First-principles data

formula & case & theory & remark & core-level Ga 2p binding-energy shift (relative to its element's mean in the defect-free film, mean over 16 sites) [eV] & core-level Ga 2p binding-energy shift (relative to its element's mean in the defect-free film, lowest of 16 sites) [eV] & core-level Ga 2p binding-energy shift (relative to its element's mean in the defect-free film, highest of 16 sites) [eV] & scatter (1σ) of the core-level Ga 2p binding-energy shift (over 16 sites) [eV] & core-level Ga 2p binding-energy shift (relative to its element's mean in the defect-free film, mean over the 10 sites where it's bonded to 4 O) [eV] & core-level Ga 2p binding-energy shift (relative to its element's mean in the defect-free film, mean over the 6 sites where it's bonded to 5 O) [eV] \\
\hline
amorphous InGaZnO4 (cooled at 270 K/ps) & random atom, defect-free & r2SCAN ΔSCF & not checked against measurements; a learned potential made the glass & 0.07 & -0.35 & 0.59 & 0.24 & 0.13 & -0.02 \\